Computed values

| Crystal | Space group | Theory | Result |
|---|---|---|---|
| In5AlPNAs3Sb | P1 | r2SCAN | density 5.401 g/cm³; mean distance to the nearest neighbour 2.372 Å; lattice constant a 6.822 Å; lattice constant b 7.177 Å; lattice constant c 7.189 Å; mean distance from P to its 4 nearest neighbours 2.567 Å |
| K3AgSe2O8 | P-3m1 | PBE | density 3.514 g/cm³; mean distance to the nearest neighbour 1.958 Å; lattice constant a 6.000 Å; lattice constant c 7.748 Å; mean distance from Se to its 4 nearest neighbours 1.683 Å |